{"compound": "SiOCH model surface of methylated a-SiO₂ (2.8 Si-CH₃/nm², 1.4 OH/nm²)", "system": "bis(ethylcyclopentadienyl)ruthenium adsorbed on a full inhibitor layer of butyltrihydroxysilane (bound by Si(nBu)(OH)3 → SiC4H11O3* + H*; 2.8 per nm²), less one molecule per cell,, A = 1.45 nm² per cell", "method": "transition-state theory on ωB97M-V//r²SCAN+rVV10", "remark": "not checked against measurements; one patch of a glass that a learned potential made; the slab may have a lower form; with estimated vibrations", "Arrhenius activation energy of molecular desorption (250 °C) [eV]": 0.92, "log10 of the rate constant of molecular desorption in s⁻¹ (150 °C)": 7.3, "log10 of the rate constant of molecular desorption in s⁻¹ (250 °C)": 9.4, "log10 of the rate constant of molecular desorption in s⁻¹ (350 °C)": 10.8}